PbHg2SSe2 (P3m1) by r²SCAN => density 9.010 g/cm³, mean distance to the nearest neighbour 2.875 Å, lattice constant a 4.129 Å, lattice constant c 9.968 Å, mean distance from the Pb site to its 6 nearest neighbours 2.980 Å
Fe₃Co (Cmmm, #65) by GGA-PBEsol => net moment 2.22 μB per atom [observed: Fe3Co (phase not stated): saturation moment per atom 2.5 μB (approximate peak value of Fe-Co alloys near this composition)]
Ta4RhSi (I422) by HSE12s => calculated band gap 0.00 eV
MnBi₂O₆ (P3̄1m, #162) by GGA-PBEsol => net moment 0.29 μB per atom